{"compound": "Nb4O5 (0 0 1) surface", "space_group": "P42/nmc", "system": "7.2 Å film", "method": "SG4", "density of states within about 0.2 eV of the Fermi level [states/eV per atom]": 0.300}
{"compound": "TiRh2Sn (1 0 0) surface", "space_group": "I4/mmm", "system": "8.2 Å film", "method": "r²SCAN+SOC", "density of states within about 0.2 eV of the Fermi level [states/eV per atom]": 0.768}
{"compound": "ScRh3", "space_group": "Pm-3m", "method": "PBEsol", "density of states within about 0.2 eV of the Fermi level [states/eV per atom]": 0.914, "mean Fermi velocity [10⁵ m/s]": 4.012}
{"compound": "SrMg2PtGa", "space_group": "I4mm", "system": "(100) surface, 8.7 Å film", "method": "MVS", "density of states within about 0.2 eV of the Fermi level [states/eV per atom]": 0.511}
{"compound": "NbPt3", "system": "thin (100)-oriented layer, about 9 Å thick", "method": "WC", "density of states within about 0.2 eV of the Fermi level [states/eV per atom]": 0.644}
{"compound": "YZn2Sn2", "space_group": "Cmcm", "method": "optPBE-vdW", "remark": "doubtful", "density of states within about 0.2 eV of the Fermi level [states/eV per atom]": 0.248}
{"compound": "Ti2TaMo6 (0 1 0) surface", "space_group": "C2/m", "system": "19.8 Å film", "method": "HSE06", "density of states within about 0.2 eV of the Fermi level [states/eV per atom]": 0.696}
{"compound": "Y5CuIn4 (1 1 0) surface", "space_group": "P4/mmm", "system": "7.4 Å film", "method": "PBEsol", "density of states within about 0.2 eV of the Fermi level [states/eV per atom]": 0.844}
{"compound": "Ti3Ir2Ge3", "space_group": "P-62m", "method": "optB88-vdW", "density of states within about 0.2 eV of the Fermi level [states/eV per atom]": 0.748}
{"compound": "V2W", "space_group": "P-3m1", "system": "(10-10) surface, 7.3 Å film", "method": "HSEsol", "density of states within about 0.2 eV of the Fermi level [states/eV per atom]": 0.781}
{"compound": "Pd4P", "space_group": "I41/a", "method": "LDA", "density of states within about 0.2 eV of the Fermi level [states/eV per atom]": 0.430}
{"compound": "RhCu2Al3 (1 0 1) surface", "space_group": "P4/mmm", "system": "11.4 Å film", "method": "HSE06", "density of states within about 0.2 eV of the Fermi level [states/eV per atom]": 0.239}
{"compound": "MgZrNi2 (0 1 0) surface", "space_group": "Amm2", "system": "5.0 Å film", "method": "r²SCAN+rVV10", "density of states within about 0.2 eV of the Fermi level [states/eV per atom]": 0.843}
{"compound": "Zr4ZnInC2", "space_group": "P-6m2", "system": "(11-20) surface, 8.3 Å film", "method": "r²SCAN+D3(BJ)", "density of states within about 0.2 eV of the Fermi level [states/eV per atom]": 0.649}
{"compound": "Sc5HfZn6 (0 1 0) surface", "space_group": "Cmmm", "system": "14.0 Å film", "method": "WC", "density of states within about 0.2 eV of the Fermi level [states/eV per atom]": 1.116}
{"compound": "NiAs-type NbS (10-10) surface", "system": "11.3 Å film", "method": "r2SCAN", "density of states within about 0.2 eV of the Fermi level [states/eV per atom]": 0.582}
{"compound": "V2Sn (1 1 0) surface", "space_group": "I4/mmm", "system": "4.6 Å film", "method": "HSE06", "density of states within about 0.2 eV of the Fermi level [states/eV per atom]": 0.731}
{"compound": "Zr2MoGe2", "space_group": "P4/mbm", "system": "(100) surface, 10.2 Å film", "method": "optPBE-vdW", "density of states within about 0.2 eV of the Fermi level [states/eV per atom]": 0.870}
{"compound": "ZrTaAg", "space_group": "P4/nmm", "method": "r²SCAN-L", "density of states within about 0.2 eV of the Fermi level [states/eV per atom]": 0.908}
{"compound": "Ti4VIr3 (1 0 0) surface", "space_group": "I4/mmm", "system": "8.7 Å film", "method": "r2SCAN", "density of states within about 0.2 eV of the Fermi level [states/eV per atom]": 0.669, "spin polarisation near the Fermi level [%]": -37.07, "largest spin moment on one atom [μB]": 2.542}
{"compound": "TaMo7 (10-10) surface", "space_group": "R-3m", "system": "6.4 Å film", "method": "r2SCAN", "density of states within about 0.2 eV of the Fermi level [states/eV per atom]": 0.891}
{"compound": "ScIrGa", "space_group": "P-62m", "method": "PBEsol", "density of states within about 0.2 eV of the Fermi level [states/eV per atom]": 0.701}
{"compound": "TiTaSb (0 0 1) surface", "space_group": "I4/mmm", "system": "7.1 Å film", "method": "r2SCAN", "density of states within about 0.2 eV of the Fermi level [states/eV per atom]": 0.639}
{"compound": "Sc2PtSn (0 1 0) surface", "space_group": "P21/m", "system": "4.4 Å film", "method": "PBEsol", "density of states within about 0.2 eV of the Fermi level [states/eV per atom]": 0.706}